{"formula": "amorphous SiO2 with 4.1 OH per nm²", "case": "H2O adsorbed on a full inhibitor layer of ethanol (bound by EtOH + OH* → C2H5O* + H2O; 3.4 per nm²), 1.45 nm² cell, gas at 10 Pa", "xc": "transition-state theory on HSE06-D3(BJ)//r²SCAN+rVV10", "remark": "r2SCAN+rVV10 missed its lab check on layers' densities and losses; one patch of a glass that a learned potential made; the slab has a lower form", "log10 of the equilibrium fractional coverage by the intact molecule, ignoring reactions (250 °C)": -7.7}
{"formula": "Ru (0001), bare", "case": "(ethylcyclopentadienyl)(pyrrolyl)ruthenium adsorbed on a full inhibitor layer of acetylacetone (enol) (bound by Hacac → C5H7O2* + ½ H2; 2.5 per nm²), less one molecule per cell,, at a gas pressure of 10 Pa, in a 1.57 nm² simulation cell", "xc": "transition-state theory on optB88-vdW//r²SCAN+rVV10", "remark": "not checked against measurements; with estimated vibrations", "log10 of the equilibrium fractional coverage by the intact molecule, ignoring reactions (250 °C)": -0.7}
{"formula": "TiN(111) surface with a full O monolayer at bulk-continuation N sites, one in three O present as O-H", "case": "bis(cyclopentadienyl)dihydridomolybdenum adsorbed, at a gas pressure of 10 Pa, in a 0.93 nm² simulation cell", "xc": "transition-state theory on rev-vdW-DF2//r²SCAN+rVV10", "remark": "not checked against measurements", "log10 of the equilibrium fractional coverage by the intact molecule, ignoring reactions (250 °C)": -5.1}
{"formula": "Cu (111), bare", "case": "HfI4 adsorbed on a full inhibitor layer of ethanol (bound by EtOH → C2H5O* + ½ H2; 4.7 per nm²), at a gas pressure of 10 Pa, in a 1.48 nm² simulation cell", "xc": "transition-state theory on optB88-vdW//r²SCAN+rVV10", "remark": "not checked against measurements; with estimated vibrations", "log10 of the equilibrium fractional coverage by the intact molecule, ignoring reactions (250 °C)": -8.9}
{"formula": "a-Si3N4 with an areal density of 4.3 per nm² for NH2 and 4.3 per nm² for NH", "case": "trichloro(cyclopentadienyl)hafnium adsorbed on a full inhibitor layer of acetylacetone (enol) (bound by Hacac + NH2* → C5H7O2* + NH3; 3.4 per nm²), less one molecule per cell,, at a gas pressure of 10 Pa, in a 1.16 nm² simulation cell", "xc": "transition-state theory on optB88-vdW//r²SCAN+rVV10", "remark": "not checked against measurements; one patch of a glass that a learned potential made; the slab has a lower form; with estimated vibrations", "log10 of the equilibrium fractional coverage by the intact molecule, ignoring reactions (250 °C)": -5.9}
{"formula": "Mo (110), bare", "case": "MoO2Cl2 adsorbed on a full inhibitor layer of aniline (bound by aniline → C6H6N* + ½ H2; 2.6 per nm²), less one molecule per cell,, at a gas pressure of 10 Pa, in a 1.54 nm² simulation cell", "xc": "transition-state theory on optB88-vdW//r²SCAN+rVV10", "remark": "not checked against measurements; with estimated vibrations", "log10 of the equilibrium fractional coverage by the intact molecule, ignoring reactions (400 °C)": 0.0}
{"formula": "bare W(110)", "case": "bis(cyclopentadienyl)dihydridomolybdenum adsorbed on a full inhibitor layer of bis(dimethylamino)dimethylsilane (bound by SiMe2(NMe2)2 → SiC4H12N* + C2H6N*; 1.3 per nm²), less one molecule per cell,, 1.48 nm² cell, gas at 10 Pa", "xc": "transition-state theory on rev-vdW-DF2//r²SCAN+rVV10", "remark": "not checked against measurements; with estimated vibrations", "log10 of the equilibrium fractional coverage by the intact molecule, ignoring reactions (250 °C)": 0.0}
{"formula": "amorphous HfO2 with 6.7 OH per nm²", "case": "MoCl5 adsorbed on a full inhibitor layer of butylphosphonic acid (bound by BuPO3H2 + OH* → PC4H10O3* + H2O; 3.3 per nm²), less one molecule per cell,, 1.19 nm² cell, gas at 10 Pa", "xc": "transition-state theory on rev-vdW-DF2//r²SCAN+rVV10", "remark": "not checked against measurements; one patch of a glass that a learned potential made; with estimated vibrations", "log10 of the equilibrium fractional coverage by the intact molecule, ignoring reactions (400 °C)": -6.6}
{"formula": "amorphous Al2O3 with 7.2 OH per nm²", "case": "bis(tert-butylimido)bis(dimethylamido)molybdenum adsorbed on a full inhibitor layer of bis(dimethylamino)dimethylsilane (bound by SiMe2(NMe2)2 + H* → SiC4H12N* + C2H7N; 1.8 per nm²), less one molecule per cell,, 1.11 nm² cell, gas at 10 Pa", "xc": "transition-state theory on ωB97M-V//r²SCAN+rVV10", "remark": "not checked against measurements; crowded by its periodic images; it binds more strongly between the inhibitors; one patch of a glass that a learned potential made; rates may be too high at low temperature; the slab has a lower form; with estimated vibrations", "log10 of the equilibrium fractional coverage by the intact molecule, ignoring reactions (250 °C)": -3.2}